{"compound": "InGaZnO4 in a low-density amorphous state at 5.53 g/cm³", "system": "O atom (bonded to 2 Ga and 1 Zn; 3.18 Å from the defect) at an O vacancy (charge 0; the missing O was bonded to 1 In, 2 Ga and 1 Zn; nearest metals Zn at 1.5 Å, Ga at 1.7 Å, Ga at 2.3 Å, In at 2.4 Å and Ga at 3.7 Å)", "method": "r2SCAN meta-GGA", "remark": "such values missed their lab check; a learned potential made the glass", "¹⁷O C_Q [MHz]": 5.28, "asymmetry parameter of the nuclear quadrupole interaction": 0.76}
{"compound": "a-In-Zn-O (cation ratio In:Zn = 1:2)", "system": "O atom (bonded to 1 In and 3 Zn; 2.86 Å from the defect) at an O vacancy (charge 0; the missing O was bonded to 1 In and 3 Zn; nearest metals In at 1.3 Å, Zn at 1.7 Å, Zn at 2.4 Å, Zn at 2.6 Å and Zn at 3.5 Å)", "method": "HSE06 on r2SCAN geometries", "remark": "such values missed their lab check; a learned potential made the glass", "¹⁷O C_Q [MHz]": 2.41}
{"compound": "a-In–Ga–Zn–O with cation ratio In:Ga:Zn = 2:1:1", "system": "O atom (bonded to 1 In, 1 Ga and 1 Zn at 1.82 to 2.06 Å), undefected host, quenched structure no. 7", "method": "HSE06 on r2SCAN geometries", "remark": "such values missed their lab check; a learned potential made the glass", "¹⁷O C_Q [MHz]": 5.36}
{"compound": "amorphous In-Zn oxide (In:Zn = 1:3)", "system": "O atom (neighbours Zn at 2.03 Å (which has 5 O), In at 2.04 Å (5 O), Zn at 2.05 Å (4 O), Zn at 2.11 Å (4 O); 2.87 Å from the defect) at interstitial H (charge -1; as H on metal; nearest metals Zn at 1.7 Å, Zn at 1.8 Å, In at 2.7 Å, Zn at 2.7 Å and Zn at 2.9 Å)", "method": "r2SCAN meta-GGA", "remark": "such values missed their lab check; a learned potential made the glass; usually not the lowest form at this charge; the sign means little, as η is near 1", "¹⁷O C_Q [MHz]": 2.19, "asymmetry parameter of the nuclear quadrupole interaction": 0.94}